Formula	Space group	System	Theory	Remark	Result
AlGa2PAs2	#119	+3% uniaxial strain along [100], other dimensions held	LDA	-	E_strain 8.622 meV per atom; uniaxial stress σ (positive in tension) 4.190 GPa
CsSnGaF6	#1	-1.2% uniaxial strain along [001]	PBEsol	-	E_strain 0.118 meV per atom; uniaxial stress σ (positive in tension) -0.169 GPa
VPd3	Pm-3m	+2.25% uniaxial strain along [111], other dimensions held	MEAM (force field)	not the ground state	E_strain 7.330 meV per atom; uniaxial stress σ (positive in tension) 6.954 GPa
LaScTa2O8	#5	-1% biaxial strain in the (100) plane	r2SCAN+SOC	-	E_strain 2.366 meV per atom; avg. in-plane stress (+ = tension) -3.123 GPa
calcium peroxide (CaO2)	#15	+3% uniaxial strain along [010]	LDA	-	E_strain 4.500 meV per atom; uniaxial stress σ (positive in tension) 4.057 GPa
HgZn2CdSSe3	Cm	-0.75% biaxial strain in the (001) plane	PET-OMat-S (machine-learned potential)	-	E_strain 0.633 meV per atom; avg. in-plane stress (+ = tension) -0.532 GPa
WMo3Te8	#44	-1.5% biaxial strain in the (010) plane	r2SCAN+rVV10	-	E_strain 5.786 meV per atom; avg. in-plane stress (+ = tension) -2.463 GPa
WMoO6	#160	+2% uniaxial strain along [0001], other dimensions held	PBEsol	-	E_strain 3.533 meV per atom; uniaxial stress σ (positive in tension) 3.950 GPa
In3Al3NP5	#156	+0.5% uniaxial strain along [1-100]	r²SCAN	-	E_strain 0.165 meV per atom; uniaxial stress σ (positive in tension) 0.534 GPa
InGa2AlAs4	#25	+0.8% biaxial strain in the (100) plane	SevenNet-0 (machine-learned potential)	-	E_strain 0.984 meV per atom; avg. in-plane stress (+ = tension) 0.778 GPa
KNa2LaI6	#146	+1% biaxial strain in the (0001) plane	PBEsol	-	E_strain 0.421 meV per atom; avg. in-plane stress (+ = tension) 0.159 GPa
K2NaBi	P63/mmc	-3% biaxial strain in the (0001) plane	r2SCAN-L	-	E_strain 8.332 meV per atom; avg. in-plane stress (+ = tension) -1.175 GPa
AlB3N4	Pm	-1% uniaxial strain along [001]	r2SCAN+rVV10	-	E_strain 1.003 meV per atom; uniaxial stress σ (positive in tension) -3.590 GPa
BaIn2	#74	-1.5% biaxial strain in the (001) plane	MACE-MPA-0 (machine-learned potential)	-	E_strain 1.969 meV per atom; avg. in-plane stress (+ = tension) -0.639 GPa
Lu2C3N6	R-3c	+1.6% uniaxial strain along [1-100], other dimensions held	PBEsol	-	E_strain 1.034 meV per atom; uniaxial stress σ (positive in tension) 1.372 GPa
ZrTiSi	I4/mmm	+1.2% biaxial strain in the (001) plane	PET-OMat-S (machine-learned potential)	-	E_strain 3.761 meV per atom; avg. in-plane stress (+ = tension) 2.743 GPa
Ba2SnPbO6	#12	-1% uniaxial strain along [100]	PBEsol+D3(BJ)	-	E_strain 0.819 meV per atom; uniaxial stress σ (positive in tension) -1.786 GPa
titanium orthosilicate (TiSiO4)	#82	+2% biaxial strain in the (001) plane, other dimensions held	PBEsol	-	E_strain 11.26 meV per atom; avg. in-plane stress (+ = tension) 4.500 GPa
BeAg2SnTe4	I-42m	+2.25% shear strain between [100] and [001]	HSE06	-	E_strain 1.118 meV per atom; shear stress τ 0.524 GPa
Al3NP2	#156	-3% biaxial strain in the (0001) plane	PET-OMat-S+D3(BJ) (machine-learned potential)	-	E_strain 18.28 meV per atom; avg. in-plane stress (+ = tension) -5.951 GPa
CdI2-type hafnium diselenide	-	-2.4% biaxial strain in the (0001) plane	rVV10	-	E_strain 12.78 meV per atom; avg. in-plane stress (+ = tension) -3.444 GPa
2H-tungsten disulfide	-	+1.5% uniaxial strain along [11-20]	LDA	-	E_strain 2.763 meV per atom; uniaxial stress σ (positive in tension) 3.542 GPa
InAl2P2Sb	#8	+1.2% uniaxial strain along [100]	PET-OMat-S (machine-learned potential)	-	E_strain 1.143 meV per atom; uniaxial stress σ (positive in tension) 1.226 GPa
Be4CdTe5	#119	-0.8% uniaxial strain along [001]	r²SCAN	-	E_strain 0.332 meV per atom; uniaxial stress σ (positive in tension) -0.533 GPa
aluminum thiophosphate (AlPS4)	#82	+1% biaxial strain in the (001) plane	PET-OMat-S (machine-learned potential)	-	E_strain 0.245 meV per atom; avg. in-plane stress (+ = tension) 0.191 GPa
SrCaNI	#164	-1.5% biaxial strain in the (0001) plane, other dimensions held	MACE-MPA-0+D3(BJ) (machine-learned potential)	-	E_strain 4.941 meV per atom; avg. in-plane stress (+ = tension) -2.255 GPa
2H-aluminum phosphide	-	+1.6% biaxial strain in the (0001) plane, other dimensions held	r²SCAN	-	E_strain 7.180 meV per atom; avg. in-plane stress (+ = tension) 3.405 GPa
Zn4OTe3	P-43m	+1.5% biaxial strain in the (001) plane	PBEsol	-	E_strain 1.669 meV per atom; avg. in-plane stress (+ = tension) 0.874 GPa
MgTl2SiTe4	#121	-1.5% uniaxial strain along [100]	PET-OMat-S (machine-learned potential)	-	E_strain 0.497 meV per atom; uniaxial stress σ (positive in tension) -0.333 GPa
Pb3SnSe3Te	#160	-2% biaxial strain in the (0001) plane	r²SCAN	-	E_strain 5.145 meV per atom; avg. in-plane stress (+ = tension) -1.411 GPa
Pd2Cl5F3	#8	-2.4% biaxial strain in the (001) plane	r²SCAN	-	E_strain 5.359 meV per atom; avg. in-plane stress (+ = tension) -1.899 GPa
Na2PtI6	#148	-3% uniaxial strain along [11-20]	PET-OMat-S+D3(BJ) (machine-learned potential)	-	E_strain 2.022 meV per atom; uniaxial stress σ (positive in tension) -0.627 GPa